When a Ti atom occupying a Zr lattice site (site 1 of 2) in ordered Hf0.2Zr0.8N (I4/mmm, no. 139) (dopant: Ti, 12.5%) is calculated with BLYP, the density of states within about 0.4 eV of the Fermi level is 0.372 states/eV per atom.
When Nb substituting for Mo (site 2 of 4) in TaMo15 (Pm-3m) (1 in 30) is calculated with PBEsol, the density of states within about 0.4 eV of the Fermi level is 0.571 states/eV per atom.
When In2Sb2SeTe5 (Cm) is calculated with r2SCAN+D3(BJ) (remark: doubtful: the average over energy may be far from the value at the Fermi level itself, and can even change the other way), the density of states within about 0.4 eV of the Fermi level is 0.146 states/eV per atom.
When a neutral vacancy on the Sn sublattice in 312 MAX phase Hf3C2Sn (36-site supercell) is calculated with HSE06, the density of states within about 0.4 eV of the Fermi level is 0.278 states/eV per atom.